Calculated properties

According to AM05, Cd2Hg3ZnSe3Te3 (space group Cm) (remark: doubtful: it includes the strain energy of another functional's geometry) has a mixing enthalpy with respect to Cm Cd5ZnSe3Te3 and Cm Hg5ZnSe3Te3 of -3.327 meV/atom.